DFT-r2SCAN run on Fe2NiAl4 (space group I4/mmm) finished: average spin moment per Fe atom including induced moments = 1.72 μB